First-principles data

Cs2KCo3Se6 in C2/m, +2.4% biaxial strain in the (100) plane
functional: HSE06
remark: without LO-TO splitting
ω<sub>max</sub>(Γ): 284 cm⁻¹

CuBr<sub>3</sub> in R-3m
functional: PBEsol
remark: without LO-TO splitting
ω<sub>max</sub>(Γ): 180 cm⁻¹

chalcopyrite SnZnAs<sub>2</sub> in I-42d, -2.4% strain along [001], no Poisson relaxation
functional: r2SCAN
remark: without LO-TO splitting
ω<sub>max</sub>(Γ): 245 cm⁻¹

NiAu<sub>2</sub>Sr<sub>2</sub>O<sub>2</sub>Se<sub>2</sub> in I4/mmm
functional: PET-OMat-S (machine-learned potential)
remark: without LO-TO splitting
ω<sub>max</sub>(Γ): 437 cm⁻¹